Calculated properties

| formula | space group | system | functional | calculated largest energy gap near the Fermi level [eV] | calculated E_LUMO − E_HOMO [eV] |
|---|---|---|---|---|---|
| Al5PSb4 | I-4, tetragonal | - | vdW-DF-cx | 1.184 | 1.184 |
| HfTiSnS6 | P3m1, trigonal | neutral S vacancy defect (VS) (site 1 of 6), supercell of 36 atoms | DD-RSH-CAM | 0.290 | 0.290 |